Calculated properties

With DFT (r2SCAN), we obtain for the complex formed by a substitutional N impurity at the As site and a substitutional Be impurity at the Ga site in GaAs (q = -1, C3v) a length of the N–Be bond at the defect center in a supercell of 64 lattice sites with single-k-point sampling of 1.776 Å and a net μ_spin of 0 μ_B.